Relaxed structures from a DFT study of dicobalt hexacarbonyl tert-butylacetylene adsorbed on bare TiN(111), ending in Ti

They can include metastable forms and reference structures, such as a clean host or a free molecule. Learned potentials proposed many of the starting structures, and made any amorphous part.

A slab (C12Co2H10N57O25Ti76), relaxed in rev-vdW-DF2 with the first 76 atoms held:
182
Lattice="13.0385 0 0 -6.5193 11.2917 0 0 0 32.0448" pbc="T T F"
O 1.715 0.198 5.007
O 6.863 0.792 5.007
O 12.009 1.387 5.007
O 4.118 1.981 5.007
O 9.264 2.576 5.007
O 1.373 3.169 5.007
O 6.519 3.764 5.007
O -1.373 4.358 5.007
O 3.774 4.953 5.007
O 8.921 5.547 5.007
O 1.029 6.142 5.007
O 6.177 6.735 5.007
O -1.715 7.329 5.007
O 3.431 7.924 5.007
O -4.46 8.518 5.007
O 0.686 9.113 5.007
O 5.833 9.707 5.007
O -2.059 10.301 5.007
O 3.088 10.895 5.007
Ti 3.431 0.397 5.958
Ti 8.578 0.99 5.958
Ti 0.686 1.585 5.958
Ti 5.833 2.179 5.958
Ti 10.979 2.773 5.958
Ti 3.088 3.368 5.958
Ti 8.234 3.962 5.958
Ti 0.344 4.556 5.958
Ti 5.49 5.15 5.958
Ti -2.401 5.745 5.958
Ti 2.745 6.339 5.958
Ti 7.892 6.934 5.958
Ti 0 7.527 5.958
Ti 5.147 8.122 5.958
Ti -2.745 8.716 5.958
Ti 2.401 9.311 5.958
Ti -5.49 9.905 5.958
Ti -0.344 10.5 5.958
Ti 4.804 11.094 5.958
N 0 0 7.18
N 5.147 0.595 7.18
N 10.293 1.189 7.18
N 2.401 1.782 7.18
N 7.549 2.377 7.18
N -0.344 2.971 7.18
N 4.804 3.566 7.18
N 9.951 4.16 7.18
N 2.059 4.755 7.18
N 7.205 5.348 7.18
N -0.686 5.943 7.18
N 4.46 6.537 7.18
N -3.431 7.132 7.18
N 1.715 7.726 7.18
N 6.863 8.321 7.18
N -1.029 8.915 7.18
N 4.118 9.508 7.18
N -3.774 10.103 7.18
N 1.373 10.697 7.18
Ti 1.715 0.198 8.401
Ti 6.863 0.792 8.401
Ti 12.009 1.387 8.401
Ti 4.118 1.981 8.401
Ti 9.264 2.576 8.401
Ti 1.373 3.169 8.401
Ti 6.519 3.764 8.401
Ti -1.373 4.358 8.401
Ti 3.774 4.953 8.401
Ti 8.921 5.547 8.401
Ti 1.029 6.142 8.401
Ti 6.177 6.735 8.401
Ti -1.715 7.329 8.401
Ti 3.431 7.924 8.401
Ti -4.46 8.518 8.401
Ti 0.686 9.113 8.401
Ti 5.833 9.707 8.401
Ti -2.059 10.301 8.401
Ti 3.088 10.895 8.401
N 3.427 0.393 9.637
N 8.565 0.997 9.633
N 0.701 1.587 9.637
N 5.826 2.181 9.639
N 10.974 2.777 9.643
N 3.095 3.368 9.641
N 8.219 3.974 9.647
N 0.35 4.556 9.637
N -2.393 5.735 9.642
N 2.766 6.355 9.643
N 0.012 7.524 9.638
N 5.147 8.132 9.641
N -2.736 8.695 9.639
N 2.394 9.318 9.628
N -5.49 9.9 9.636
N -0.35 10.49 9.634
N 4.797 11.104 9.637
N 5.494 5.166 9.658
N 7.9 6.926 9.655
Ti 0.008 0.014 10.822
Ti -0.336 2.962 10.833
Ti 2.07 4.778 10.834
Ti -3.757 10.079 10.823
Ti 5.136 0.587 10.855
Ti 10.261 1.199 10.87
Ti 2.429 1.79 10.862
Ti 7.529 2.389 10.882
Ti 4.828 3.577 10.865
Ti 9.918 4.16 10.877
Ti 7.195 5.365 10.927
Ti -0.677 5.948 10.86
Ti 4.489 6.587 10.91
Ti -3.401 7.089 10.902
Ti 1.734 7.739 10.874
Ti 6.858 8.298 10.851
Ti -1.017 8.895 10.873
Ti 4.091 9.525 10.861
Ti 1.355 10.701 10.872
N -1.35 4.34 12.028
N -4.435 8.505 12.039
N 5.822 9.733 12.013
N 1.705 0.198 12.091
N 6.854 0.793 12.103
N 11.998 1.393 12.078
N 4.111 1.95 12.094
N 9.239 2.583 12.115
N 1.379 3.143 12.098
N 6.501 3.795 12.146
N 3.774 4.969 12.061
N 1.047 6.163 12.088
N -1.695 7.293 12.13
N 3.448 7.959 12.13
N 0.695 9.1 12.096
N -2.058 10.279 12.087
N 3.061 10.907 12.097
N 8.936 5.554 12.164
N 6.178 6.761 12.182
Ti 8.588 1 13.187
Ti 5.81 2.134 13.19
Ti 11.03 2.802 13.224
Ti 8.219 3.971 13.203
Ti 2.748 6.308 13.247
Ti 0.009 7.544 13.191
Ti -2.764 8.728 13.235
Ti 2.389 9.321 13.184
Ti -5.502 9.895 13.241
Ti -0.367 10.501 13.198
Ti 4.833 11.097 13.211
Ti 3.354 0.295 13.324
Ti 3.052 3.29 13.259
Ti 0.464 4.556 13.289
Ti 5.387 5.149 13.273
Ti -2.292 5.633 13.282
Ti 7.931 7.01 13.262
Ti 5.185 8.244 13.269
Ti 0.557 1.569 13.44
H 5.199 0.576 14.181
C -0.431 3.136 14.62
O -1.292 4.236 14.617
C 2.139 4.74 14.588
O 5.831 9.853 14.606
C -3.846 10.016 14.623
C 6.431 11.12 14.606
O 3.487 4.944 14.694
O -4.31 8.718 14.67
C 2.606 1.772 14.756
Co 1.613 0.149 15.395
Co 1.308 3.16 15.416
C 2.607 1.797 16.124
H 5.036 3.069 16.193
H 5.054 0.522 16.325
C 0.88 4.003 16.897
C -5.258 10.587 16.894
C 4.464 3.094 17.137
H 3.863 4.014 17.147
C 4.489 0.594 17.265
C 3.58 1.839 17.281
H -2.609 10.96 17.389
O 0.547 4.615 17.817
O -5.525 9.986 17.841
H 5.183 3.135 17.969
H 5.21 0.664 18.094
C 2.843 1.893 18.629
H 2.252 2.812 18.73
H 2.171 1.034 18.753
H 3.578 1.871 19.447

A slab (C12Co2H10N57O25Ti76), relaxed in vdW-DF2 with the first 76 atoms held:
182
Lattice="13.3432 0 0 -6.6716 11.5556 0 0 0 32.7936" pbc="T T F"
O 1.756 0.203 5.124
O 7.023 0.811 5.124
O 12.289 1.419 5.124
O 4.214 2.027 5.124
O 9.48 2.636 5.124
O 1.405 3.243 5.124
O 6.671 3.852 5.124
O -1.405 4.46 5.124
O 3.862 5.069 5.124
O 9.13 5.676 5.124
O 1.054 6.285 5.124
O 6.321 6.893 5.124
O -1.756 7.5 5.124
O 3.511 8.109 5.124
O -4.564 8.717 5.124
O 0.702 9.326 5.124
O 5.97 9.933 5.124
O -2.107 10.542 5.124
O 3.16 11.15 5.124
Ti 3.511 0.406 6.098
Ti 8.778 1.014 6.098
Ti 0.702 1.622 6.098
Ti 5.97 2.23 6.098
Ti 11.236 2.838 6.098
Ti 3.16 3.446 6.098
Ti 8.427 4.055 6.098
Ti 0.351 4.663 6.098
Ti 5.618 5.271 6.098
Ti -2.457 5.879 6.098
Ti 2.809 6.487 6.098
Ti 8.076 7.096 6.098
Ti 0 7.703 6.098
Ti 5.267 8.312 6.098
Ti -2.809 8.92 6.098
Ti 2.458 9.529 6.098
Ti -5.618 10.136 6.098
Ti -0.352 10.745 6.098
Ti 4.916 11.353 6.098
N 0 0 7.348
N 5.268 0.609 7.348
N 10.534 1.216 7.348
N 2.458 1.824 7.348
N 7.725 2.433 7.348
N -0.352 3.041 7.348
N 4.916 3.649 7.348
N 10.183 4.257 7.348
N 2.107 4.866 7.348
N 7.373 5.473 7.348
N -0.702 6.082 7.348
N 4.564 6.69 7.348
N -3.511 7.299 7.348
N 1.756 7.906 7.348
N 7.023 8.515 7.348
N -1.054 9.123 7.348
N 4.214 9.73 7.348
N -3.862 10.339 7.348
N 1.405 10.947 7.348
Ti 1.756 0.203 8.597
Ti 7.023 0.811 8.597
Ti 12.289 1.419 8.597
Ti 4.214 2.027 8.597
Ti 9.48 2.636 8.597
Ti 1.405 3.243 8.597
Ti 6.671 3.852 8.597
Ti -1.405 4.46 8.597
Ti 3.862 5.069 8.597
Ti 9.13 5.676 8.597
Ti 1.054 6.285 8.597
Ti 6.321 6.893 8.597
Ti -1.756 7.5 8.597
Ti 3.511 8.109 8.597
Ti -4.564 8.717 8.597
Ti 0.702 9.326 8.597
Ti 5.97 9.933 8.597
Ti -2.107 10.542 8.597
Ti 3.16 11.15 8.597
N 3.504 0.401 9.865
N 8.767 1.019 9.852
N 0.717 1.624 9.867
N 5.958 2.232 9.862
N 11.235 2.841 9.865
N 3.166 3.445 9.868
N 8.412 4.065 9.866
N 0.362 4.661 9.863
N 5.621 5.287 9.88
N -2.449 5.869 9.865
N 2.83 6.503 9.866
N 8.083 7.088 9.877
N 0.01 7.697 9.859
N 5.269 8.322 9.864
N -2.801 8.899 9.861
N 2.452 9.536 9.85
N -5.616 10.133 9.86
N -0.36 10.738 9.855
N 4.913 11.364 9.86
Ti 0.016 0.014 11.08
Ti 5.25 0.602 11.108
Ti 10.505 1.227 11.119
Ti 2.489 1.837 11.129
Ti 7.702 2.442 11.126
Ti -0.343 3.031 11.092
Ti 4.941 3.669 11.114
Ti 10.149 4.255 11.124
Ti 2.125 4.897 11.088
Ti -0.694 6.082 11.114
Ti 1.772 7.919 11.123
Ti 7.02 8.492 11.099
Ti -1.04 9.107 11.118
Ti 4.189 9.749 11.112
Ti -3.843 10.306 11.076
Ti 1.383 10.955 11.121
Ti 7.359 5.486 11.174
Ti 4.595 6.747 11.169
Ti -3.479 7.249 11.161
N -1.388 4.44 12.298
N 3.865 5.091 12.345
N -4.534 8.698 12.317
N 5.957 9.961 12.287
N 1.748 0.195 12.382
N 7.016 0.812 12.383
N 12.271 1.424 12.362
N 4.205 2.001 12.383
N 9.453 2.641 12.389
N 1.417 3.22 12.389
N 6.655 3.885 12.425
N 9.143 5.683 12.442
N 1.073 6.31 12.369
N -1.736 7.462 12.405
N 3.529 8.146 12.406
N 0.712 9.313 12.372
N -2.105 10.519 12.37
N 3.131 11.16 12.373
N 6.324 6.916 12.46
Ti 8.799 1.023 13.488
Ti 5.951 2.188 13.484
Ti 11.28 2.863 13.538
Ti 8.414 4.067 13.5
Ti -0.001 7.725 13.489
Ti -2.813 8.927 13.55
Ti 2.443 9.534 13.484
Ti -0.369 10.744 13.503
Ti 4.936 11.36 13.527
Ti 3.121 3.357 13.597
Ti 0.496 4.667 13.619
Ti 5.514 5.269 13.579
Ti -2.334 5.746 13.607
Ti 2.81 6.47 13.568
Ti 8.107 7.17 13.564
Ti 5.311 8.441 13.588
Ti -5.631 10.121 13.564
Ti 3.421 0.278 13.662
Ti 0.535 1.601 13.797
H 5.324 0.589 14.471
C -0.451 3.217 14.948
O -1.33 4.327 14.949
C 2.173 4.86 14.916
O 5.949 10.093 14.944
C 6.573 11.37 14.936
O -4.369 8.934 15.017
C -3.929 10.248 14.953
C 2.653 1.81 15.132
O 3.522 5.073 15.053
Co 1.631 0.122 15.788
Co 1.312 3.249 15.82
C 2.692 1.856 16.484
H 5.135 3.165 16.613
H 5.179 0.597 16.709
C 0.868 4.1 17.342
C -5.391 10.81 17.331
C 4.553 3.173 17.54
C 4.606 0.648 17.635
H 3.948 4.081 17.554
C 3.67 1.894 17.657
H -2.629 11.276 17.741
O 0.528 4.695 18.272
O -5.653 10.22 18.288
H 5.252 3.207 18.379
H 5.31 0.718 18.468
C 2.922 1.924 19.016
H 2.269 1.058 19.13
H 2.319 2.825 19.122
H 3.65 1.908 19.83
